r2SCAN predicts that Al<sub>4</sub>PtCa [Pmma] has a mean Bader charge (Ca) of 1.32 e, a mean Bader charge (Pt) of -4.75 e and a mean Bader charge (Al) of 0.86 e.
r2SCAN predicts that V<sub>2</sub>Sn<sub>2</sub>TiS<sub>6</sub> [C2/m] has a mean Bader charge (Ti) of 1.84 e, a mean Bader charge (Sn) of 0.80 e, a mean Bader charge (V) of 1.48 e and a mean Bader charge (S) of -1.07 e.